Calculated properties

D019 Ir3Mo by vdW-DF-C09 (remark: doubtful: it includes the strain energy of another functional's geometry) => E_form -0.36 eV per atom
ordered NaIn0.5Ga0.5S2 [I-4, #82] by MS-PBEl => E_form -0.93 eV per atom
LaYSi2 [Amm2, #38] by HSE06 => E_form -0.85 eV per atom
Cu3Au-type Pt3Ti by MACE-MPA-0 (machine-learned potential) => E_form -0.86 eV per atom
VWGe2Si2 [Cm, #8] by HSE06 (remark: doubtful: it includes the strain energy of another functional's geometry) => E_form -0.22 eV per atom
CuAgF6 [R-3, #148] by rVV10 (remark: doubtful: it includes the strain energy of another functional's geometry) => E_form -1.29 eV per atom
Al2CuNi2 [P3m1, #156] by PBEsol => E_form -0.37 eV per atom
ordered Cd0.25Mg0.75S0.25Te0.75 [R3m, #160] by MS0 => E_form -0.95 eV per atom